First-principles data

1. Tl2VCS (P-6m2), (11-20) surface, 3.5 Å film: LDA EA 3.64 eV
2. SnBiSbTe4 (No. 160), freestanding sheet, 2 ML: rev-vdW-DF2 (remark: doubtful) EA 4.53 eV